Computed values

HISS gives Pt2CuAl (I4/mmm) a lowest optical-branch frequency at the BZ center (negative for an imaginary mode) of 105.6 cm⁻¹.

HSE06+D3(BJ) predicts that BiRhBr6 (C2) (remark: without LO-TO splitting) has a highest phonon wavenumber at q = 0 (without LO–TO splitting) of 255 cm⁻¹.

PET-OMat-S (machine-learned potential) predicts that Ti6CoCuRh4 (I4/mmm) has a volume per atom of 15 A^3/atom.

HSE06+D3(BJ) predicts that TaReS2Se2 (P3m1) has a calculated bandgap of 0.0 eV.